Simulation summary

PET-OMAD-S (machine-learned potential) run on AlGaSe₄Y₆ [C2/m, #12], ε_biax = +1.5% in the (001) plane finished: cell volume per atom = 24.3 Å^3/atom